First-principles data

reaction cyclo[CH2CH2CH2CHCHCH]* → chd* + H* on Si-terminated Mo5Si3(110), chd: 1,3-cyclohexadiene; harmonic transition-state theory on r2SCAN+rVV10//rev-vdW-DF2 (remark: the same calculation in rev-vdW-DF2 missed its lab check on barriers); log10 of the forward rate constant in s⁻¹ at 200 °C 7.9; log10 of the forward rate constant in s⁻¹ at 300 °C 8.8; log10 of the forward rate constant in s⁻¹ at 400 °C 9.4; common logarithm of the rate constant of the back reaction in s⁻¹ per site, at 300 °C and unit coverages 4.2
surface reaction MoBr₂(ads) → MoBr(ads) + Br(ads) on the Mo/N-terminated (001) plane of β-Mo₂N; harmonic transition-state theory on rev-vdW-DF2 (remark: this method missed its lab check on barriers); log10 of the forward rate constant in s⁻¹ at 200 °C 8.7; log10 of the forward rate constant in s⁻¹ at 300 °C 9.4; log10 of the forward rate constant in s⁻¹ at 400 °C 9.9; common logarithm of the rate constant of the back reaction in s⁻¹ per site, at 300 °C and unit coverages 9.4
the reaction AlH(CH3)Br* → AlHBr* + CH3* on Al-terminated Al3Ti(110); harmonic transition-state theory on rev-vdW-DF2 (remark: this method missed its lab check on barriers; the saddle is mainly another motion than the bond's breaking); log10 of the forward rate constant in s⁻¹ at 200 °C 7.2; log10 of the forward rate constant in s⁻¹ at 300 °C 8.1; log10 of the forward rate constant in s⁻¹ at 400 °C 8.7; common logarithm of the rate constant of the back reaction in s⁻¹ per site, at 300 °C and unit coverages 11.5; log10 of the reactive uptake coefficient per gas-surface collision at T = 300 °C 0.0
HCN* → CN* + H* on W(110); harmonic transition-state theory on rev-vdW-DF2 (remark: this method missed its lab check on barriers); log10 of the forward rate constant in s⁻¹ at 200 °C 2.1; log10 of the forward rate constant in s⁻¹ at 300 °C 4.1; log10 of the forward rate constant in s⁻¹ at 400 °C 5.5; common logarithm of the rate constant of the back reaction in s⁻¹ per site, at 300 °C and unit coverages 2.7; log10 of the reactive uptake coefficient per gas-surface collision at T = 300 °C 0.0
surface reaction between Zn(C₂H₅)* and RuCl₄* giving Zn(C₂H₅)Cl* and RuCl₃* on ruthenium (0001); harmonic transition-state theory on RPBE//rev-vdW-DF2 (remark: DFT didn't follow the whole path; a reactant or product has no intact minimum); log10 of the forward rate constant in s⁻¹ at 200 °C, per site at unit coverages -12.5; log10 of the forward rate constant in s⁻¹ at 300 °C, per site at unit coverages -8.0; log10 of the forward rate constant in s⁻¹ at 400 °C, per site at unit coverages -4.8
the reaction Ti(CH3)Cl3* + H* → Ti(CH3)Cl2* + HCl* on Al-terminated γ-TiAl(110); harmonic transition-state theory on RPBE//rev-vdW-DF2 (remark: may include the slab's own magnetism); log10 of the forward rate constant in s⁻¹ at 200 °C, per site at unit coverages -6.5; log10 of the forward rate constant in s⁻¹ at 300 °C, per site at unit coverages -2.8; log10 of the forward rate constant in s⁻¹ at 400 °C, per site at unit coverages -0.2; common logarithm of the rate constant of the back reaction in s⁻¹ per site, at 300 °C and unit coverages 10.2
Si₃H₈(ad) → SiH₃SiH₂SiH₂(ad) + H(ad) on Ni/Si-terminated NiSi(111) precovered with 2.6 × 10¹⁴ Si atoms/cm², periodic surface cell of 1.16 square nanometres; harmonic transition-state theory on optB88-vdW//rev-vdW-DF2 (remark: the same calculation in rev-vdW-DF2 missed its lab check on clean surfaces' barriers); log10 of the forward rate constant in s⁻¹ at 200 °C 6.5; log10 of the forward rate constant in s⁻¹ at 300 °C 7.3; log10 of the forward rate constant in s⁻¹ at 400 °C 7.9; common logarithm of the rate constant of the back reaction in s⁻¹ per site, at 300 °C and unit coverages 1.4; log10 of the reactive uptake coefficient per gas-surface collision at T = 300 °C -3.8
SiClCH₃(ads) → SiCH₃(ads) + Cl(ads) on Ni-terminated δ-Ni₂Si(100) (axes b < a < c); harmonic transition-state theory on rev-vdW-DF2 (remark: this method missed its lab check on barriers); log10 of the forward rate constant in s⁻¹ at 200 °C 12.2; log10 of the forward rate constant in s⁻¹ at 300 °C 12.3; log10 of the forward rate constant in s⁻¹ at 400 °C 12.3; common logarithm of the rate constant of the back reaction in s⁻¹ per site, at 300 °C and unit coverages 10.8
reaction Al(iPr-amd)Cl2* → Al(iPr-amd)Cl* + Cl* on Al/Ni-terminated NiAl(110), iPr-amd: N,N'-diisopropylacetamidinate; harmonic transition-state theory on RPBE//rev-vdW-DF2 (remark: the reactant is unbound in this method, so this means little); log10 of the forward rate constant in s⁻¹ at 200 °C 12.0; log10 of the forward rate constant in s⁻¹ at 300 °C 12.2; log10 of the forward rate constant in s⁻¹ at 400 °C 12.3
Pt(111) surface reaction AlH(N(CH₃)₃) → AlH + N(CH₃)₃ (all species adsorbed); harmonic transition-state theory on optB88-vdW//rev-vdW-DF2 (remark: the same calculation in rev-vdW-DF2 missed its lab check on barriers; a pose with a barely broken bond is lower); log10 of the forward rate constant in s⁻¹ at 200 °C 6.1; log10 of the forward rate constant in s⁻¹ at 300 °C 7.4; log10 of the forward rate constant in s⁻¹ at 400 °C 8.2
CH₃CH₂CH₂C* → CH₃CH₂CHC* + H* on Co(0001); harmonic transition-state theory on optB88-vdW//rev-vdW-DF2 (remark: the same calculation in rev-vdW-DF2 missed its lab check on barriers); log10 of the forward rate constant in s⁻¹ at 200 °C 7.5; log10 of the forward rate constant in s⁻¹ at 300 °C 8.4; log10 of the forward rate constant in s⁻¹ at 400 °C 9.1; common logarithm of the rate constant of the back reaction in s⁻¹ per site, at 300 °C and unit coverages 7.9
reaction Ti(NH3)CpCl2* → TiCpCl2* + NH3* on N/Ti-terminated TiN(100); harmonic transition-state theory on r2SCAN+rVV10//rev-vdW-DF2 (remark: the same calculation in rev-vdW-DF2 missed its lab check on barriers); log10 of the forward rate constant in s⁻¹ at 200 °C 12.5; log10 of the forward rate constant in s⁻¹ at 300 °C 12.6; log10 of the forward rate constant in s⁻¹ at 400 °C 12.7; common logarithm of the rate constant of the back reaction in s⁻¹ per site, at 300 °C and unit coverages 3.9
reaction Ti(Cp)* + H* → Ti* + CpH* on Si-terminated C54-TiSi2(111); harmonic transition-state theory on r2SCAN+rVV10//rev-vdW-DF2 (remark: the same calculation in rev-vdW-DF2 missed its lab check on barriers; only an estimate, as no saddle converged); log10 of the forward rate constant in s⁻¹ at 200 °C, per site at unit coverages -15.4; log10 of the forward rate constant in s⁻¹ at 300 °C, per site at unit coverages -10.3; log10 of the forward rate constant in s⁻¹ at 400 °C, per site at unit coverages -6.7; common logarithm of the rate constant of the back reaction in s⁻¹ per site, at 300 °C and unit coverages 10.2
surface reaction CH₂C_ads → CH₂_ads + C_ads at the Si-terminated (101̄2) surface of NbSi₂; harmonic transition-state theory on rev-vdW-DF2 (remark: this method missed its lab check on barriers); log10 of the forward rate constant in s⁻¹ at 200 °C 0.7; log10 of the forward rate constant in s⁻¹ at 300 °C 2.8; log10 of the forward rate constant in s⁻¹ at 400 °C 4.3; common logarithm of the rate constant of the back reaction in s⁻¹ per site, at 300 °C and unit coverages 5.8
the reaction MoO2Cl2* → MoOCl2* + O* on Si-terminated Mo3Si(110); harmonic transition-state theory on r2SCAN+rVV10//rev-vdW-DF2 (remark: the same calculation in rev-vdW-DF2 missed its lab check on barriers; it probably has a faster way to split); log10 of the forward rate constant in s⁻¹ at 200 °C 5.9; log10 of the forward rate constant in s⁻¹ at 300 °C 7.3; log10 of the forward rate constant in s⁻¹ at 400 °C 8.2; common logarithm of the rate constant of the back reaction in s⁻¹ per site, at 300 °C and unit coverages 7.6; log10 of the reactive uptake coefficient per gas-surface collision at T = 300 °C 0.0
reaction NH₃* + O* → NH₂* + OH* on the Cu(111) surface; harmonic transition-state theory on RPBE//rev-vdW-DF2 (remark: a lower minimum lies just before the saddle); log10 of the forward rate constant in s⁻¹ at 200 °C, per site at unit coverages 7.8; log10 of the forward rate constant in s⁻¹ at 300 °C, per site at unit coverages 8.7; log10 of the forward rate constant in s⁻¹ at 400 °C, per site at unit coverages 9.4
the reaction SiIN(C(CH3)(NCH3))(CH3)* → SiN(C(CH3)(NCH3))(CH3)* + I* on Si-terminated IrSi(011) (axes b < a < c); harmonic transition-state theory on RPBE//rev-vdW-DF2; log10 of the forward rate constant in s⁻¹ at 200 °C 7.9; log10 of the forward rate constant in s⁻¹ at 300 °C 8.8; log10 of the forward rate constant in s⁻¹ at 400 °C 9.5; common logarithm of the rate constant of the back reaction in s⁻¹ per site, at 300 °C and unit coverages 4.6
surface reaction HBr(ads) → Br(ads) + H(ads) on Al-terminated Al₃Ta(110); harmonic transition-state theory on RPBE//rev-vdW-DF2; log10 of the forward rate constant in s⁻¹ at 200 °C 11.4; log10 of the forward rate constant in s⁻¹ at 300 °C 11.6; log10 of the forward rate constant in s⁻¹ at 400 °C 11.7; log10 of the reactive uptake coefficient per gas-surface collision at T = 300 °C -2.4
SiClCH₂CHCH₂* dissociation to CH₂CHCH₂* + SiCl* on CoSi₂(111)-Si; harmonic transition-state theory on rev-vdW-DF2 (remark: this method missed its lab check on barriers); log10 of the forward rate constant in s⁻¹ at 200 °C 1.9; log10 of the forward rate constant in s⁻¹ at 300 °C 4.1; log10 of the forward rate constant in s⁻¹ at 400 °C 5.6; common logarithm of the rate constant of the back reaction in s⁻¹ per site, at 300 °C and unit coverages 4.5
the reaction RhF5* + AlH3F* → RhHF5* + AlH2F* on Al/Rh-terminated RhAl(110); harmonic transition-state theory on rev-vdW-DF2 (remark: this method missed its lab check on barriers; only an estimate, as no saddle converged; further bonds break past the saddle); log10 of the forward rate constant in s⁻¹ at 200 °C, per site at unit coverages -3.0; log10 of the forward rate constant in s⁻¹ at 300 °C, per site at unit coverages -0.4; log10 of the forward rate constant in s⁻¹ at 400 °C, per site at unit coverages 1.5
Ta(CH₃O)₃N* → Ta(CH₃O)₂N* + CH₃O* on the N-terminated ε-TaN(101̄1) surface; harmonic transition-state theory on optB88-vdW//rev-vdW-DF2 (remark: the same calculation in rev-vdW-DF2 missed its lab check on barriers); log10 of the forward rate constant in s⁻¹ at 200 °C 7.0; log10 of the forward rate constant in s⁻¹ at 300 °C 7.9; log10 of the forward rate constant in s⁻¹ at 400 °C 8.4; common logarithm of the rate constant of the back reaction in s⁻¹ per site, at 300 °C and unit coverages 2.0
the reaction Al(acac)(CH3)2* → Al(CH3)2* + acac* on Al/Co-terminated CoAl(110), acac: acetylacetonate; harmonic transition-state theory on r2SCAN+rVV10//rev-vdW-DF2 (remark: the same calculation in rev-vdW-DF2 missed its lab check on barriers; the program warned about an electronic state; only an estimate, as no saddle converged; the slab's lower magnetic state isn't used); log10 of the forward rate constant in s⁻¹ at 200 °C 3.3; log10 of the forward rate constant in s⁻¹ at 300 °C 5.2; log10 of the forward rate constant in s⁻¹ at 400 °C 6.5; common logarithm of the rate constant of the back reaction in s⁻¹ per site, at 300 °C and unit coverages 10.1; log10 of the reactive uptake coefficient per gas-surface collision at T = 300 °C 0.0
CH₃CC* → CH₂CC* + H* on Al/Ir-terminated IrAl(110); harmonic transition-state theory on optB88-vdW//rev-vdW-DF2 (remark: the same calculation in rev-vdW-DF2 missed its lab check on barriers); log10 of the forward rate constant in s⁻¹ at 200 °C 3.2; log10 of the forward rate constant in s⁻¹ at 300 °C 4.9; log10 of the forward rate constant in s⁻¹ at 400 °C 6.1; common logarithm of the rate constant of the back reaction in s⁻¹ per site, at 300 °C and unit coverages 5.4
reaction TiBr4* + SiI3* → TiBr3* + SiBrI3* on Si-terminated TiSi(210) (axes b < c < a); harmonic transition-state theory on r2SCAN+rVV10//rev-vdW-DF2 (remark: the same calculation in rev-vdW-DF2 missed its lab check on barriers; an adsorbate has partly split; close to its periodic image, so may depend on the cell's size; a lower path, on which other bonds change too, may exist; a much lower path may exist; no saddle was found on the path); log10 of the forward rate constant in s⁻¹ at 200 °C, per site at unit coverages -4.4; log10 of the forward rate constant in s⁻¹ at 300 °C, per site at unit coverages -1.3; log10 of the forward rate constant in s⁻¹ at 400 °C, per site at unit coverages 0.9; common logarithm of the rate constant of the back reaction in s⁻¹ per site, at 300 °C and unit coverages 1.0